Computed values

Ta2Mn3Si [P63/mmc]
functional: r2SCAN meta-GGA
volume per atom: 13.5 A^3/atom

PtGe4 [Ccce]
functional: r2SCAN meta-GGA
G-modulus: 61 GPa
E-modulus: 151 GPa

CuZnGaS3 [I-42d]
functional: r²SCAN+rVV10
theoretical density: 4.37 g/cm3
decomposition energy (negative if stable): 4 meV/atom
crystal binding energy relative to isolated atoms: 3.81 eV atom⁻¹

Rh3PtH [Pm-3m], (111) face
functional: r2SCAN meta-GGA
meta-GGA (r2SCAN) adsorption energy for *O: 0.49 eV
CO adsorption energy (r2SCAN): -2.06 eV
r2SCAN adsorption energy of O relative to that of CO: 2.547 eV

CdIn2SnN4 [I-42m]
functional: r2SCAN meta-GGA
magnetic moment per atom: 0.00 μ_B/atom

h-YInO3
functional: the study of doping limits (r²SCAN, against HSE06's band edges)
n-type doping limit below the CBM: -0.87 eV
p-type Fermi level limit above Ev: 0.94 eV
lower of the n-type and p-type doping limits: -0.87 eV

GaAl2P3 [Cc], (101) face
functional: r²SCAN+rVV10
surface formation energy: 1.13 J m-2

HfFeGe [P-62m], (11-21) face
functional: r2SCAN meta-GGA
meta-GGA (r2SCAN) adsorption energy for *F: -2.332 eV

Ca16MnZr15O48 [P-1]
functional: r²SCAN0
ΔHf: -3.57 eV atom⁻¹

SrGeO2 [Pmmn]
functional: r²SCAN+rVV10
ΔHf: -2.28 eV atom⁻¹

InGa2AlO6 [Cm], ion: Cu, by: interstitial, directions: 1
functional: HSE06 (on a learned potential's structures, which DFT didn't relax again where its forces were small, with any size correction from that potential's own relaxations, and in HSE06's lattice)
HSE06 migration barrier of interstitial Cu along the lowest-energy path: 0.222 eV

LiCuFeO4 [Imma]
functional: r2SCAN meta-GGA
volume per atom: 10.2 A^3/atom

Sc2Te [Pnma], (101) face
functional: r²SCAN+rVV10
surface formation energy: 1.16 J m-2

CsAlS3 [P21/c]
functional: r²SCAN+rVV10
magnetic moment per atom: 0.00 μ_B/atom

Ti6SiC4 [Cmcm]
functional: r2SCAN meta-GGA
G-modulus: 149 GPa
E-modulus: 360 GPa

SrVTeO6 [P-31c]
functional: r2SCAN meta-GGA
G-modulus: 45 GPa
E-modulus: 118 GPa

MgBeSe2 [Pna2_1], (110) face
functional: r2SCAN meta-GGA
surface formation energy: 0.43 J m-2

Mg4CdSe5 [Cmc2_1], (110) face
functional: r²SCAN+rVV10
surface formation energy: 0.57 J m-2

UV2O6 [P-31m]
functional: r²SCANh
largest local moment: 1.10 μ_B
volume magnetization μ0M: 0.45 T
ferromagnetic stabilization energy relative to the lowest competing magnetic order: 10 meV per magnetic atom

SrSbF5 [Pbcm]
functional: r2SCAN meta-GGA
K0: 44 GPa

Fe23O25 [P-1]
functional: r²SCAN+U
ΔHf: -1.46 eV atom⁻¹

Pd6Ag5Sb [Pmmm]
functional: r2SCAN meta-GGA
K0: 138 GPa

alacranite (As8S9) [P2/c], germanium dopant on an arsenic site
functional: r²SCAN+rVV10, against HSE06's band edges
depth of the defect's deepest level from the nearer band edge: 0.89 eV
donor ionization energy: 2.06 eV
acceptor ionization energy ΔEA from the valence band edge: 0.89 eV
classical capture barrier: 0.58 eV
E_peak of the acceptor emission: 1.04 eV

CuAsTe [Pnma]
functional: r²SCAN+rVV10
volume per atom: 24.3 A^3/atom